r²SCAN+rVV10 gives P(OMe)3 adsorbed on α-cristobalite SiO2(101) with 4.9 single silanols per nm² (associative (non-dissociative) adsorption at 0.61 nm⁻²) a closest H···O hydrogen-bonding contact, surface O-H as donor of 1.78 Å, a largest Δr(P–O) upon adsorption of 0.030 Å and a largest Δr(C–O) upon adsorption of 0.023 Å.
DFT-HSE06 predicts that an arsenic atom occupying a gallium lattice site (As_Ga) in monoclinic ordered Ga0.125Al0.875N in Cm (chemically ordered alloy, elemental reservoirs (Δμi = 0 for all species)) (remark: not checked against measurements) has a formation energy with the Fermi level at midgap of 3.45 eV, a most stable charge state with the Fermi level at midgap of 2 e, a charge-state +2 formation energy (EF at the VB maximum) of -1.78 eV, a charge-state 0 formation energy (EF at the VB maximum) of 4.71 eV and a charge-state -2 formation energy (EF at the VB maximum) of 13.77 eV.
DFT (LDA) gives tetragonal ZrO2:Ce (P42/nmc, Ce at 6.25% of cations) (in-plane lattice fixed to the polar phase's (111) plane at -1% biaxial strain, most stable orientation of this phase, one Zr30Ce2O64 special quasirandom structure) (remark: not checked against measurements) a minimum pseudocubic lattice parameter of 5.040 Å, a length of the middle pseudocubic axis of 5.046 Å and a longest pseudocubic lattice parameter of 5.131 Å.
r²SCAN+rVV10 gives an unsupported 6-cation-layer (001) slab cleaved from ferroelectric o-Hf0.5Zr0.5O2 (Pca21) (polar axis c, Hf and Zr in alternate planes, at +1.5% biaxial strain, with 1 × (OH⁻ added on the positive face and H⁺ added on the negative face) per 27 Å² cell) (remark: not checked against measurements) a film-center polar displacement along the bulk polar direction divided by the bulk polar displacement of 115 %, a magnitude of the in-plane relative cation–anion displacement in the middle of the slab of 0.007 Å and a polar cation shift u⊥ w.r.t. anions (film center, toward the + face) of 0.316 Å.
DFT-r2SCAN gives cubic Cu (copper) in Fm-3m (fully relaxed (001)[110] shear deformation) a frequency of the softest non-translational phonon mode in a small supercell under 10.5% shear strain (negative values denote imaginary modes) of 2.16 THz and a frequency of the softest non-translational phonon mode in a small supercell under 14% shear strain (negative values denote imaginary modes) of 1.54 THz.
transition-state theory on r²SCAN+rVV10 gives the reaction BuPO3H2 → O2P(OH)Bu* + H* (by O-H scission; BuPO3H2 = butylphosphonic acid) on bare Pt(111) surface (A = 1.07 nm², P = 10 Pa) (remark: this method missed its lab check on sticking probabilities; its electronic state is in doubt) an Arrhenius activation energy of the surface reaction starting from the adsorbed state at 250 °C of 0.55 eV, a log10 of the prefactor of the reaction from the adsorbed state in s⁻¹ at 250 °C of 12.8, a log10 of the surface reaction rate constant relative to the adsorbed state, k in s⁻¹, T = 250 °C of 7.4, a lg(k_rev/s⁻¹), T = 250 °C of 7.8 and a base-10 logarithm of the reactive sticking coefficient, 250 °C of 0.0.
DFT-r2SCAN predicts that an O atom (bonded to 3 In and 1 Zn; 3.08 Å from the defect) at an O vacancy (charge 0; the missing O was bonded to 2 In and 3 Zn; nearest metals Zn at 2.0 Å, In at 2.0 Å, Zn at 2.1 Å, In at 2.2 Å and Zn at 2.5 Å) in amorphous In-Zn oxide (In:Zn = 1:2) (remark: not checked against measurements; a learned potential made the glass; it may ionize in a larger cell; with the core hole its sign may differ) has an initial-state O 1s core-level binding energy shift relative to the O average in the defect-free film of -0.29 eV and an O 1s BE shift (initial state only, same atom, defective minus pristine) of 0.12 eV.
DFT-r2SCAN predicts that an O atom (bonded to 2 Ga and 1 Zn; 3.73 Å from the defect) at an O vacancy holding one H (charge +1; as H on metal; the missing O was bonded to 2 Ga and 2 Zn; nearest metals Ga at 1.9 Å, Zn at 2.0 Å, Zn at 2.3 Å, Ga at 2.4 Å and Ga at 3.2 Å) in gallium zinc oxide (amorphous, 5 Ga per 1 Zn) (remark: not checked against measurements; a learned potential made the glass; without the cell's charged background, about 0.2 eV higher per unit of positive charge; with the core hole its sign may differ) has an initial-state O 1s core-level binding energy shift relative to the O average in the defect-free film of -0.22 eV and an O 1s BE shift (initial state only, same atom, defective minus pristine) of 0.24 eV.
detailed balance with unit sticking on optB88-vdW//rev-vdW-DF2 gives Co(0001) with adsorbed SiHCl3 (remark: the same calculation in rev-vdW-DF2 missed its lab check on binding energies; some starts fell apart, so it may be short-lived) a log₁₀ of the desorption rate coefficient in s⁻¹ at 200 °C of 10.8, a log₁₀ of the desorption rate coefficient in s⁻¹ at 300 °C of 11.6 and a log₁₀ of the desorption rate coefficient in s⁻¹ at 400 °C of 12.1.
PBE0-D3(BJ) gives gaseous CuBr2 a Cu-L bond length (L bound through Br) of 2.177 Å, a q_IAO of the central Cu of 0.89 e and a Bader charge of the central Cu atom of 0.76 e.
r²SCAN+rVV10 in VASP gives HfCl4 on unpassivated NiSi(010) in Pnma notation (short axis = b) (associative (non-dissociative) adsorption at 0.89 nm⁻²) (remark: not checked against measurements; the thin slab distorts; the surface is metastable, as it has a lower form) an E_ads (negative for stable adsorption) of -2.10 eV.
DFT-r2SCAN gives Cu3Au-type TaIr3 (remark: not checked against measurements) a spin-summed Fermi surface area of 22.2 Å⁻², a vF (Fermi-surface average) of 8.12 ×10⁵ m/s and a N(EF) of 0.270 states/(eV atom).
r²SCAN + T-matrix and Boltzmann transport predicts that a tin atom occupying a gallium lattice site (Sn_Ga) in GaSb (gallium antimonide) (charge state +1, free-carrier scattering neglected, defect concentration 1 × 10²⁰ cm⁻³) (remark: this method missed its lab check on dopants that give free carriers; the defect's scattering is probably a little low) has a lattice thermal conductivity κL at 200 K of 42.8 W m-1 K-1, a lattice thermal conductivity κL at 400 K of 21.5 W m-1 K-1 and a lattice thermal conductivity κL at 600 K of 13.8 W m-1 K-1.
DFT-HSE06 predicts that theta-tantalum mononitride (remark: not checked against measurements) has a specific Sharvin conductance, (0001) plane of 0.0177 ×10¹⁵ S/m², a specific Sharvin conductance, (10-10) plane of 0.0283 ×10¹⁵ S/m², a specific Sharvin conductance, (11-20) plane of 0.0283 ×10¹⁵ S/m², a specific Sharvin conductance, (10-11) plane of 0.0244 ×10¹⁵ S/m² and an orientation-averaged ballistic conductance per unit area of 0.0252 ×10¹⁵ S/m².
transition-state theory with Eckart tunneling on ωB97M-V//ωB97X-D3(BJ) gives the gas-phase protolysis GeH4 + HCOOH → GeH3OCHO + H2 (remark: this method missed its lab check on rates) a decadic logarithm of the fraction of reactive collisions in the infinite-pressure limit at 100 °C of -25.4, a decadic logarithm of the fraction of reactive collisions in the infinite-pressure limit at 200 °C of -20.8, a decadic logarithm of the fraction of reactive collisions in the infinite-pressure limit at 300 °C of -17.8 and a decadic logarithm of the fraction of reactive collisions in the infinite-pressure limit at 400 °C of -15.6.
DFT (LDA) predicts that polar orthorhombic (Pca21) ZrO2 with Ge on 12.5% of the cation sites, with the dopants clustered on neighbouring sites (stress-free, Zr28Ge4O64 cell, single domain, axis 1 the long one and 3 along the polarization as counted from fluorite) (remark: not checked against measurements) has a piezoelectric constant e33 of -2.12 C m⁻², a piezoelectric constant e31 of -1.26 C m⁻², a piezoelectric constant e32 of -1.86 C m⁻², a piezoelectric constant e15 of -0.25 C m⁻² and a piezoelectric constant e24 of 0.78 C m⁻².